Calculated properties

| compound | case | theory | remark | lg θeq for molecular adsorption at 250 °C, with no reactions considered |
|---|---|---|---|---|
| amorphous SiO2 surface bearing 4.1 OH groups per nm² | tricarbonyl(2,3-dimethylbutadiene)ruthenium adsorbed on a full inhibitor layer of (dimethylamino)trimethylsilane (bound by SiMe3(NMe2) + H* → SiC3H9* + C2H7N; 2.8 per nm²), less one molecule per cell,, 1.45 nm² cell, gas at 10 Pa | transition-state theory on HSE06-D3(BJ)//r2SCAN+rVV10 | not checked against measurements; one patch of a glass that a learned potential made; the slab has a lower form; with estimated vibrations | -8.6 |